Simulation summary

## MnRhCoAl in No. 216
r2SCAN meta-GGA results
polycrystalline shear wave velocity: 3.587 km s⁻¹
θ_D from the mean sound velocity: 509.3 K